At the DFT (LDA) level, Nb1 S2 Se2 W1 (Pm, no. 6) shows a density of electronic states g(E) within roughly 0.4 eV on either side of the Fermi level of 0.441 states/eV per atom.
According to DFT (LDA), Cd2 Mn1 Ni1 O4 (P3m1, no. 156) (2 + 2 superlattice) (remark: not the ground state) has a net magnetic moment μ of 0.82 Bohr magnetons per atom.